Computed values

Cr1 Mn1 V4 [P4/mmm], neutral point defect Mn_V (next to 1 Cr, 4 Mn and 9 V), 24-atom cell by r2SCAN meta-GGA → DOS near E_F (about ±0.4 eV) 0.800 states/eV per atom
Mo3 Ni1 [Pm-3n] by OFR2 → DOS near E_F (about ±0.4 eV) 1.097 states/eV per atom
ScPd9Ag2 [P4/mmm], neutral Ag vacancy, 24-atom cell by HSE12s → DOS near E_F (about ±0.4 eV) 0.598 states/eV per atom
famatinite Cu3SbS4 [I-42m], Sn substituting for S, 25% Sn by v2-sregTM → DOS near E_F (about ±0.4 eV) 0.355 states/eV per atom
Al1 Ba2 Zn2 [C2/m] by BEEF-vdW → DOS near E_F (about ±0.4 eV) 0.772 states/eV per atom
Ge1 Mg2 Pt1 Sr1 [I4mm], point defect In_Mg, 1 in 10 by HISS → DOS near E_F (about ±0.4 eV) 0.298 states/eV per atom
N4 Zn1 Zr8 [P-1], neutral point defect v_Zr (site 2 of 2), 26-atom cell by HSE12s → DOS near E_F (about ±0.4 eV) 0.471 states/eV per atom
Al1 Pt1 V6 [Pm-3] by DFT (PBEsol) → DOS near E_F (about ±0.4 eV) 1.206 states/eV per atom